First-principles data

When Cl8GaPaTl2 (space group P2/m, monoclinic) is calculated with r2SCAN+rVV10 shifted to the HSE06 gap, the theoretical E_onset − Eg is 0.36 eV, the absorption threshold for vertical transitions at α = 10 μm⁻¹ is 2.39 eV, the α_direct at λ = 589 nm is 0.26 per μm and the photovoltaic efficiency limit of a 0.5 μm film from direct optical transitions is 12.9 %.
We ran r2SCAN+U on B2CrNi5O10 (space group Pmc2_1, orthorhombic) and found that its volume magnetization μ0M is 0.28 T and its spin polarization at the Fermi level is 100 %.